First-principles data

a-InGaZnO$_4$, O atom (of a hydroxyl; neighbours In at 2.18 Å (which has 5 O), In at 2.23 Å (6 O), In at 2.52 Å (6 O); H at 0.970 Å; 0.97 Å from the defect) at interstitial H (charge +1; as a hydroxyl; nearest metals In at 2.6 Å, In at 2.6 Å, In at 2.8 Å, Ga at 3.3 Å and In at 3.3 Å), 1 eV line broadening, absolute energy scale set by the measured peak of ZnO by r²SCAN with a full core hole (remark: not checked against measurements; a learned potential made the glass) -> peak cross-section of the O K-edge absorption (1st of 3 peaks) 1.89 Mb, peak cross-section of the O K-edge absorption (2nd of 3 peaks) 0.79 Mb, peak cross-section of the O K-edge absorption (3rd of 3 peaks) 0.47 Mb
amorphous mixed oxide of indium, gallium and zinc in the atomic proportions 4:1:1, O atom (neighbours In at 2.06 Å (which has 5 O), In at 2.10 Å (5 O), In at 2.13 Å (5 O); 2.61 Å from the defect) at an O vacancy (charge 0; the missing O was bonded to 2 In and 2 Ga; nearest metals Ga at 1.5 Å, Ga at 1.7 Å, In at 2.3 Å, In at 2.4 Å and Ga at 3.4 Å), 1 eV line broadening, absolute energy scale set by the measured peak of ZnO by r²SCAN with half a core hole (remark: not checked against measurements; a learned potential made the glass; the structure isn't a minimum in HSE06) -> peak cross-section of the O K-edge absorption (1st of 2 peaks) 0.97 Mb, peak cross-section of the O K-edge absorption (2nd of 2 peaks) 0.76 Mb
amorphous mixed oxide of indium, gallium and zinc in the atomic proportions 4:2:3, O atom (neighbours Zn at 1.93 Å (which has 4 O), Zn at 1.96 Å (5 O), In at 2.12 Å (5 O), Zn at 2.32 Å (5 O)), no defects, quench #4, broadening = 1 eV, energy calibrated to expt. ZnO peak by LAK with a full core hole on r²SCAN geometries (remark: not checked against measurements; a learned potential made the glass) -> peak cross-section of the O K-edge absorption (1st of 4 peaks) 0.81 Mb, peak cross-section of the O K-edge absorption (2nd of 4 peaks) 0.98 Mb, peak cross-section of the O K-edge absorption (3rd of 4 peaks) 0.69 Mb, peak cross-section of the O K-edge absorption (4th of 4 peaks) 0.56 Mb
amorphous In-Ga-Zn oxide (In:Ga:Zn = 1:1:4), O atom (neighbours Zn at 1.95 Å (which has 4 O), In at 2.11 Å (5 O), In at 2.18 Å (5 O), Zn at 2.21 Å (5 O); 2.82 Å from the defect) at an O vacancy (charge +2; the missing O was bonded to 1 In and 3 Zn; nearest metals Zn at 2.4 Å, Zn at 2.4 Å, Zn at 2.4 Å, In at 2.6 Å and Zn at 3.1 Å), 1 eV broadening, energy scale calibrated to ZnO's measured peak by LAK with a full core hole on r²SCAN geometries (remark: not checked against measurements; a learned potential made the glass; includes a lasting rearrangement of the glass) -> peak cross-section of the O K-edge absorption (1st of 5 peaks) 0.74 Mb, peak cross-section of the O K-edge absorption (2nd of 5 peaks) 0.84 Mb, peak cross-section of the O K-edge absorption (3rd of 5 peaks) 0.85 Mb, peak cross-section of the O K-edge absorption (4th of 5 peaks) 0.44 Mb, peak cross-section of the O K-edge absorption (5th of 5 peaks) 0.34 Mb
amorphous mixed oxide of indium, gallium and zinc in the atomic proportions 1:3:6, O atom (neighbours Ga at 1.90 Å (which has 4 O), Zn at 1.96 Å (3 O), Zn at 2.03 Å (5 O), Zn at 2.07 Å (3 O); 2.93 Å from the defect) at an O vacancy (charge 0; the missing O was bonded to 1 Ga and 3 Zn; nearest metals Ga at 1.6 Å, Zn at 1.6 Å, Zn at 1.9 Å, Zn at 2.5 Å and Zn at 3.3 Å), 1 eV line broadening, absolute energy scale set by the measured peak of ZnO by r²SCAN with a full core hole (remark: not checked against measurements; a learned potential made the glass) -> peak cross-section of the O K-edge absorption (1st of 3 peaks) 1.15 Mb, peak cross-section of the O K-edge absorption (2nd of 3 peaks) 1.00 Mb, peak cross-section of the O K-edge absorption (3rd of 3 peaks) 0.58 Mb
amorphous In-Ga oxide (In:Ga = 3:1), O atom (neighbours Ga at 1.78 Å (which has 4 O), In at 2.06 Å (6 O), In at 2.08 Å (5 O)), defect-free, quenched sample 4, 1 eV broadening, energy scale calibrated to ZnO's measured peak by r²SCAN with a full core hole (remark: not checked against measurements; a learned potential made the glass) -> peak cross-section of the O K-edge absorption (1st of 3 peaks) 1.02 Mb, peak cross-section of the O K-edge absorption (2nd of 3 peaks) 0.67 Mb, peak cross-section of the O K-edge absorption (3rd of 3 peaks) 0.47 Mb
amorphous oxide of In and Ga in the atomic ratio 1:1, O atom (neighbours Ga at 1.87 Å (which has 4 O), Ga at 1.88 Å (4 O), Ga at 1.91 Å (3 O); 3.16 Å from the defect) at an O vacancy (charge 0; the missing O was bonded to 2 In and 1 Ga; nearest metals Ga at 1.5 Å, In at 1.7 Å, In at 2.7 Å, Ga at 3.1 Å and Ga at 3.2 Å), 1 eV line broadening, absolute energy scale set by the measured peak of ZnO by LAK with a full core hole on r²SCAN geometries (remark: not checked against measurements; a learned potential made the glass) -> peak cross-section of the O K-edge absorption (1st of 3 peaks) 1.15 Mb, peak cross-section of the O K-edge absorption (2nd of 3 peaks) 0.70 Mb, peak cross-section of the O K-edge absorption (3rd of 3 peaks) 0.38 Mb
a-Ga$_2$O$_3$, O atom (neighbours Ga at 1.87 Å (which has 5 O), Ga at 1.89 Å (5 O), Ga at 1.89 Å (4 O); 2.71 Å from the defect) at an O vacancy (charge +2; the missing O was bonded to 3 Ga; nearest metals Ga at 1.9 Å, Ga at 2.1 Å, Ga at 2.3 Å, Ga at 3.0 Å and Ga at 3.1 Å), 1 eV line broadening, absolute energy scale set by the measured peak of ZnO by LAK with a full core hole on r²SCAN geometries (remark: not checked against measurements; a learned potential made the glass; includes a lasting rearrangement of the glass) -> peak cross-section of the O K-edge absorption (1st of 3 peaks) 1.04 Mb, peak cross-section of the O K-edge absorption (2nd of 3 peaks) 0.66 Mb, peak cross-section of the O K-edge absorption (3rd of 3 peaks) 0.36 Mb
amorphous mixed oxide of indium, gallium and zinc in the atomic proportions 2:1:1, O atom (neighbours Ga at 1.84 Å (which has 3 O), In at 2.13 Å (6 O), In at 2.15 Å (6 O); 3.07 Å from the defect) at an O vacancy (charge 0; the missing O was bonded to 1 In, 1 Ga and 1 Zn; nearest metals Zn at 1.5 Å, Ga at 1.7 Å, In at 2.1 Å, Ga at 2.9 Å and Zn at 3.5 Å), 1 eV line broadening, absolute energy scale set by the measured peak of ZnO by LAK with a full core hole on r²SCAN geometries (remark: not checked against measurements; a learned potential made the glass) -> peak cross-section of the O K-edge absorption (1st of 4 peaks) 0.96 Mb, peak cross-section of the O K-edge absorption (2nd of 4 peaks) 0.68 Mb, peak cross-section of the O K-edge absorption (3rd of 4 peaks) 0.77 Mb, peak cross-section of the O K-edge absorption (4th of 4 peaks) 0.45 Mb
amorphous oxide of In and Zn in the atomic ratio 1:3, O atom (neighbours Zn at 1.96 Å (which has 4 O), Zn at 1.98 Å (4 O), Zn at 2.00 Å (4 O), Zn at 2.00 Å (4 O)), no defects, quench #4, broadening = 1 eV, energy calibrated to expt. ZnO peak by LAK with a full core hole on r²SCAN geometries (remark: not checked against measurements; a learned potential made the glass) -> peak cross-section of the O K-edge absorption (1st of 4 peaks) 1.06 Mb, peak cross-section of the O K-edge absorption (2nd of 4 peaks) 0.46 Mb, peak cross-section of the O K-edge absorption (3rd of 4 peaks) 0.40 Mb, peak cross-section of the O K-edge absorption (4th of 4 peaks) 0.36 Mb
amorphous mixed oxide of indium, gallium and zinc in the atomic proportions 1:3:2, O atom (neighbours Ga at 1.85 Å (which has 4 O), Ga at 1.87 Å (4 O), Zn at 2.02 Å (4 O)), quenched structure 1 without defects, reorganized into a lower-energy form, spectrum broadened by 1 eV, energy scale aligned using the measured ZnO peak by LAK with a full core hole on r²SCAN geometries (remark: not checked against measurements; a learned potential made the glass) -> peak cross-section of the O K-edge absorption (1st of 2 peaks) 1.45 Mb, peak cross-section of the O K-edge absorption (2nd of 2 peaks) 0.40 Mb
amorphous In-Ga-Zn oxide (In:Ga:Zn = 1:1:2), O atom (neighbours Zn at 1.97 Å (which has 4 O), Zn at 2.00 Å (4 O), Zn at 2.01 Å (4 O), Zn at 2.03 Å (4 O)), defect-free, quenched sample 3, 1 eV broadening, energy scale calibrated to ZnO's measured peak by r²SCAN with half a core hole (remark: not checked against measurements; a learned potential made the glass) -> peak cross-section of the O K-edge absorption (1st of 2 peaks) 1.56 Mb, peak cross-section of the O K-edge absorption (2nd of 2 peaks) 0.70 Mb
amorphous mixed oxide of indium, gallium and zinc in the atomic proportions 3:1:1, O atom (neighbours Ga at 1.88 Å (which has 4 O), Zn at 2.17 Å (4 O), In at 2.20 Å (6 O), In at 2.23 Å (5 O); 2.69 Å from the defect) at an O vacancy (charge +2; the missing O was bonded to 3 In and 1 Ga; nearest metals Ga at 2.1 Å, In at 2.5 Å, In at 2.5 Å, In at 2.7 Å and In at 3.3 Å), 1 eV line broadening, absolute energy scale set by the measured peak of ZnO by LAK with a full core hole on r²SCAN geometries (remark: not checked against measurements; a learned potential made the glass) -> peak cross-section of the O K-edge absorption (1st of 3 peaks) 1.00 Mb, peak cross-section of the O K-edge absorption (2nd of 3 peaks) 0.76 Mb, peak cross-section of the O K-edge absorption (3rd of 3 peaks) 0.38 Mb
amorphous mixed oxide of indium, gallium and zinc in the atomic proportions 10:1:1, O atom (neighbours Ga at 1.86 Å (which has 4 O), In at 2.06 Å (5 O), In at 2.17 Å (3 O); 3.22 Å from the defect) at an O vacancy (charge 0; the missing O was bonded to 3 In; nearest metals In at 1.4 Å, In at 2.1 Å, In at 2.2 Å, In at 3.2 Å and In at 3.6 Å), 1 eV line broadening, absolute energy scale set by the measured peak of ZnO by LAK with a full core hole on r²SCAN geometries (remark: not checked against measurements; a learned potential made the glass) -> peak cross-section of the O K-edge absorption (1st of 3 peaks) 1.06 Mb, peak cross-section of the O K-edge absorption (2nd of 3 peaks) 0.64 Mb, peak cross-section of the O K-edge absorption (3rd of 3 peaks) 0.60 Mb
amorphous mixed oxide of indium, gallium and zinc in the atomic proportions 5:1:3, O atom (of a hydroxyl; neighbours Zn at 1.96 Å (which has 4 O), In at 2.20 Å (6 O), In at 2.63 Å (6 O); H at 0.997 Å; 1.0 Å from the defect) at interstitial H (charge +1; as a hydroxyl; nearest metals Zn at 2.4 Å, In at 2.5 Å, In at 2.8 Å, In at 3.0 Å and In at 3.1 Å), 1 eV line broadening, absolute energy scale set by the measured peak of ZnO by LAK with a full core hole on r²SCAN geometries (remark: not checked against measurements; a learned potential made the glass) -> peak cross-section of the O K-edge absorption (the only peak) 1.29 Mb
amorphous mixed oxide of indium, gallium and zinc in the atomic proportions 5:1:6, O atom (neighbours Zn at 1.96 Å (which has 4 O), Zn at 1.99 Å (4 O), In at 2.05 Å (5 O); 3.53 Å from the defect) at an O vacancy (charge 0; the missing O was bonded to 2 In and 1 Ga; nearest metals Ga at 1.5 Å, In at 1.8 Å, Zn at 3.2 Å, In at 3.3 Å and Zn at 3.4 Å), 1 eV line broadening, absolute energy scale set by the measured peak of ZnO by LAK with a full core hole on r²SCAN geometries (remark: not checked against measurements; a learned potential made the glass; includes a lasting rearrangement of the glass) -> peak cross-section of the O K-edge absorption (1st of 4 peaks) 0.95 Mb, peak cross-section of the O K-edge absorption (2nd of 4 peaks) 0.79 Mb, peak cross-section of the O K-edge absorption (3rd of 4 peaks) 0.49 Mb, peak cross-section of the O K-edge absorption (4th of 4 peaks) 0.46 Mb
amorphous mixed oxide of indium, gallium and zinc in the atomic proportions 1:2:1, mean spectrum of 8 random O atoms, no defects, quench #3, broadening = 1 eV, energy calibrated to expt. ZnO peak by r²SCAN with half a core hole (remark: not checked against measurements; a learned potential made the glass) -> peak cross-section of the O K-edge absorption (1st of 2 peaks) 1.02 Mb, peak cross-section of the O K-edge absorption (2nd of 2 peaks) 0.91 Mb
amorphous mixed oxide of indium, gallium and zinc in the atomic proportions 3:1:2, O atom (neighbours Zn at 1.96 Å (which has 4 O), Zn at 1.97 Å (4 O), Zn at 1.98 Å (4 O), Zn at 2.01 Å (4 O)), quenched structure 3 without defects, reorganized into a lower-energy form, spectrum broadened by 1 eV, energy scale aligned using the measured ZnO peak by LAK with a full core hole on r²SCAN geometries (remark: not checked against measurements; a learned potential made the glass) -> peak cross-section of the O K-edge absorption (1st of 2 peaks) 1.25 Mb, peak cross-section of the O K-edge absorption (2nd of 2 peaks) 0.53 Mb